Calculated properties

orthorhombic scandium(III) telluride (Sc₂Te₃) (Fddd)
functional: hybrid DFT (HSE06)
calculated min. direct gap: 0.681 eV

tetragonal Ag₆SnSb (P4/mmm), In_Sn defect, 1 in 4
functional: DFT (LDA)
remark: doubtful: it includes the strain energy of another functional's geometry
substitution energy: -0.24 eV

Sc2Ti2BiSb (I4mm)
functional: DFT (r2SCAN)
a-axis length: 4.074 angstrom
cell length c: 15.55 angstrom

tetragonal LaPdAgSn₂ (P4/nmm), (1 0 0) face, 4.6 Å film
functional: r2SCAN+SOC
remark: doubtful: it includes the strain energy of another functional's geometry
surface energy: 0.96 J m⁻²

orthorhombic chromium diarsenide (CrAs₂) (Cmc2₁), (0 1 0) face, 5.7 Å film
functional: r2SCAN+SOC
maximum site-projected spin moment: 3.287 μ_B
magnitude of the largest atomic orbital magnetic moment: 0.010 μ_B

monoclinic Ti₅Nb₃C₄ (Cm), V_C× defect (site 1 of 3), 24-atom cell
functional: WC
electronic DOS in a window of about ±0.4 eV centered on the Fermi energy: 0.728 states/eV per atom

Ra2YOsO6 (I4/mmm), neutral Ra vacancy, 40-atom cell
functional: DFT-PBEsol
remark: not the ground state; doubtful: the moment doesn't fit the electron count, so bands are partly filled on this k-mesh
electronic DOS in a window of about ±0.4 eV centered on the Fermi energy: 0.392 states/eV per atom
spin polarization ratio near the Fermi energy: 43.47 %
total spin moment ms of the cell: 8.781 μ_B
maximum site-projected spin moment: 1.047 μ_B

tetragonal In₄GaNAs₄ (I4̄), (1 0 0) face, 18.2 Å film
functional: HSE03
calculated min. direct gap: 0.932 eV

cubic europium hafnate (Eu₂Hf₂O₇) (Fd3̄m), V_O× defect (next to 2 Hf), 44-atom cell
functional: DFT-PBEsol
mean outward relaxation of the nearest neighbours around the defect: 0.151 angstrom
max. displacement of host atoms: 0.780 angstrom

PtAg₃, slab model of the (010) surface, about 8 Å thick ({110} on the underlying cubic axes), with Cu for the outermost Ag
functional: DFT (r2SCAN)
electronic DOS in a window of about ±0.2 eV centered on the Fermi energy: 0.346 states/eV per atom

rhombohedral LaTlSeTe (R3m), S_Te defect, 7.69% S
functional: hybrid DFT (HSE06)
calculated largest eigenvalue gap in the neighborhood of the Fermi level: 1.944 eV
calculated HOMO-LUMO gap: 1.944 eV

tetragonal Y₂HfGa₂ (P4/mbm), (1 0 0) face, 7.3 Å film
functional: DFT (r2SCAN)
surface energy: 1.71 J m⁻²